We ran PBEsol on tetragonal ThHfSi₂O₈ [#119] and found that its birefringence (extraordinary less ordinary index) is 0.060.